ZnGa4As4S (R3m, #160), carriers: electrons by HSE → electron mass in HSE06, in the lightest direction 0.10 mₑ, electron mass in HSE06, in the heaviest direction 0.10 mₑ, assured density-of-states mass of the electrons in HSE06 0.09 mₑ, complexity factor of the electrons in HSE06 0.9, assured complexity factor of the electrons in HSE06 0.9, least vertical distance from the electrons' band to the next, near its edge, in HSE06 0.14 eV
NbO(AsO4) (P4/n), carriers: electrons by HSE → electron mass in HSE06, in the lightest direction 0.56 mₑ, electron mass in HSE06, in the heaviest direction 5.94 mₑ, assured density-of-states mass of the electrons in HSE06 1.16 mₑ, complexity factor of the electrons in HSE06 1.7, assured complexity factor of the electrons in HSE06 1.7, least vertical distance from the electrons' band to the next, near its edge, in HSE06 0.50 eV
α-manganese molybdate (C2/m, #12), carriers: electrons by HSE (remark: without spin-orbit coupling) → electron mass in HSE06, in the lightest direction 2.69 mₑ, electron mass in HSE06, in the heaviest direction 32.08 mₑ, assured density-of-states mass of the electrons in HSE06 4.20 mₑ, complexity factor of the electrons in HSE06 1.4, assured complexity factor of the electrons in HSE06 1.4, least vertical distance from the electrons' band to the next, near its edge, in HSE06 0.02 eV
AgInSnS4 (P4122, #91), carriers: both by HSE → electron mass in HSE06, in the lightest direction 0.16 mₑ, electron mass in HSE06, in the heaviest direction 0.16 mₑ, assured density-of-states mass of the electrons in HSE06 0.15 mₑ, complexity factor of the electrons in HSE06 0.9, assured complexity factor of the electrons in HSE06 0.9, least vertical distance from the electrons' band to the next, near its edge, in HSE06 0.39 eV
SiS2 (P21/c), carriers: electrons by HSE → electron mass in HSE06, in the lightest direction 0.27 mₑ, electron mass in HSE06, in the heaviest direction 15.59 mₑ, assured density-of-states mass of the electrons in HSE06 2.08 mₑ, complexity factor of the electrons in HSE06 5.3, assured complexity factor of the electrons in HSE06 5.3, least vertical distance from the electrons' band to the next, near its edge, in HSE06 0.00 eV
Ag2MgSiS4 (Pc, #7), carriers: electrons by HSE → electron mass in HSE06, in the lightest direction 0.24 mₑ, electron mass in HSE06, in the heaviest direction 0.28 mₑ, assured density-of-states mass of the electrons in HSE06 0.25 mₑ, complexity factor of the electrons in HSE06 1, assured complexity factor of the electrons in HSE06 1, least vertical distance from the electrons' band to the next, near its edge, in HSE06 1.06 eV
orthorhombic La2TiO5, carriers: electrons by HSE → electron mass in HSE06, in the lightest direction 1.47 mₑ, assured density-of-states mass of the electrons in HSE06 4.03 mₑ, complexity factor of the electrons in HSE06 2.1, assured complexity factor of the electrons in HSE06 2.1, least vertical distance from the electrons' band to the next, near its edge, in HSE06 0.00 eV, least vertical distance from the electrons' band to the next, near its edge, in HSE06, up to 5 eV 0.00 eV
CdZnGe2P4 (I-4, #82), carriers: electrons by HSE → electron mass in HSE06, in the lightest direction 0.25 mₑ, electron mass in HSE06, in the heaviest direction 0.29 mₑ, assured density-of-states mass of the electrons in HSE06 0.23 mₑ, complexity factor of the electrons in HSE06 2.1, assured complexity factor of the electrons in HSE06 1.2, least vertical distance from the electrons' band to the next, near its edge, in HSE06 0.22 eV
orthorhombic perovskite sodium tantalate (Pnma, #62), carriers: electrons by HSE → electron mass in HSE06, in the lightest direction 0.40 mₑ, electron mass in HSE06, in the heaviest direction 0.69 mₑ, assured density-of-states mass of the electrons in HSE06 0.65 mₑ, complexity factor of the electrons in HSE06 1.3, assured complexity factor of the electrons in HSE06 1.3, least vertical distance from the electrons' band to the next, near its edge, in HSE06 0.02 eV
SrAu2SiSe4 (C2221, #20), carriers: electrons by HSE → electron mass in HSE06, in the lightest direction 0.25 mₑ, electron mass in HSE06, in the heaviest direction 0.44 mₑ, assured density-of-states mass of the electrons in HSE06 0.30 mₑ, complexity factor of the electrons in HSE06 1, assured complexity factor of the electrons in HSE06 1, least vertical distance from the electrons' band to the next, near its edge, in HSE06 0.92 eV
CaCdO2 (P4/mmm), carriers: electrons by HSE → electron mass in HSE06, in the lightest direction 0.23 mₑ, electron mass in HSE06, in the heaviest direction 0.23 mₑ, assured density-of-states mass of the electrons in HSE06 0.23 mₑ, complexity factor of the electrons in HSE06 1, assured complexity factor of the electrons in HSE06 1, least vertical distance from the electrons' band to the next, near its edge, in HSE06, up to 5 eV 3.96 eV
Ba2Sc2O5 (Ima2, #46), carriers: electrons by HSE → electron mass in HSE06, in the lightest direction 0.66 mₑ, electron mass in HSE06, in the heaviest direction 0.82 mₑ, assured density-of-states mass of the electrons in HSE06 0.72 mₑ, complexity factor of the electrons in HSE06 0.9, assured complexity factor of the electrons in HSE06 0.9, least vertical distance from the electrons' band to the next, near its edge, in HSE06 1.03 eV
AlICl2 (C2/m, #12), carriers: electrons by HSE → electron mass in HSE06, in the lightest direction 0.44 mₑ, electron mass in HSE06, in the heaviest direction 0.60 mₑ, density-of-states mass of the electrons in HSE06 0.52 mₑ, assured density-of-states mass of the electrons in HSE06 0.52 mₑ, complexity factor of the electrons in HSE06 1, assured complexity factor of the electrons in HSE06 1
Ag2CdSiS4 (Pc, #7), carriers: electrons by HSE → electron mass in HSE06, in the lightest direction 0.22 mₑ, electron mass in HSE06, in the heaviest direction 0.25 mₑ, assured density-of-states mass of the electrons in HSE06 0.23 mₑ, complexity factor of the electrons in HSE06 1, assured complexity factor of the electrons in HSE06 1, least vertical distance from the electrons' band to the next, near its edge, in HSE06 1.28 eV